CCSD(T)//ωB97X-D3(BJ) gives the gas-phase ion-pair formation e⁻ + Ga(SiH3) → Ga⁺ + SiH3⁻ + e⁻ (remark: not checked against measurements) a thermochemical onset at 0 K of 6.84 eV.

r2SCAN+rVV10 gives tetragonal ZrO2 (P42/nmc) whose cation sites are 12.5% Y and 6.25% Ce and whose O sites are 3.12% vacant for charge compensation (zero pressure, one Zr26Y4Ce2O62 SQS) (remark: not checked against measurements; the tetragonal cell is distorted, and is tetragonal only on average) an arithmetic mean of the Voigt and Reuss bulk moduli of 188 GPa and a Hill average of the shear modulus, μH of 73 GPa.

r2SCAN+rVV10 predicts that single Co atom on freestanding monolayer h-BN with a divacancy (remark: not checked against measurements; leaving the opening costs more) has an activation energy for penetration of the sheet from the site where it lands of 0.16 eV.

optB88-vdW//rev-vdW-DF2 predicts that the elementary step MoBr* + H* → Mo* + HBr* on Mo5Si3(110) with Si termination (remark: the same calculation in rev-vdW-DF2 missed its lab check; the saddle is mainly another motion than the bond's breaking) has an activation energy Ea (reference: reactants adsorbed separately) of 2.55 eV.

r2SCAN+rVV10//rev-vdW-DF2 gives the fragmentation of adsorbed SiCl2CH3 into CH3 and SiCl2 adspecies on Si-terminated t-WSi2(112) (remark: the same calculation in rev-vdW-DF2 missed its lab check; only an estimate, as no saddle converged) a forward activation barrier from the adsorbed reactant of 1.04 eV.

r²SCAN gives an O atom (bonded to 1 In, 1 Ga and 1 Zn; 3.35 Å from the defect) at interstitial H (charge -1; as H on metal; nearest metals Zn at 1.6 Å, Zn at 2.0 Å, Ga at 2.5 Å, In at 3.2 Å and In at 3.2 Å) in amorphous In-Ga-Zn oxide (In:Ga:Zn = 4:2:3) (remark: such values missed their lab check; a learned potential made the glass; usually not the lowest form at this charge) a ¹⁷O QCC (C_Q) of 5.81 MHz and an electric-field-gradient (EFG) asymmetry η of 0.43.

rev-vdW-DF2 gives the reaction W((CH3)3CN)2(CH3NCH2)(N(CH3)2)* → W((CH3)3CN)2(N(CH3)2)* + CH3NCH2* on W(110) (remark: the barrier may be too low, as DFT didn't follow the whole path; an earlier saddle may be higher) a W-C bond length in the transition state (breaking bond) of 3.21 Å, a magnitude of the imaginary vibrational wavenumber at the saddle point, slab kept rigid of 273 cm-1, a net QTAIM charge on the adsorbate in the transition state of -1.76 e and a zero-point energy contribution to the forward activation barrier of -0.05 eV.

HSE gives the vacancy-F pair (Va_O–F_O) in monoclinic hafnium oxide (P21/c) (charge 0, spin 1/2, on the O site with 4 Hf at a mean 2.20 Å and the O site with 3 Hf at a mean 2.08 Å, about C1 symmetry, nucleus: Hf with 7 O at 2.04 to 2.27 Å, 3.57 Å from the atom with the most spin) (remark: hardly checked against measurements for such a metal; the orbital term is left out, and may be large; the isotropic part lacks core polarization) a smallest-magnitude principal value of the ¹⁷⁷Hf hyperfine tensor of 8.44 MHz, a ¹⁷⁷Hf HFC principal value Aii (second largest in magnitude) of 9.33 MHz and a ¹⁷⁷Hf HFC principal value Aii (greatest in magnitude) of 9.55 MHz.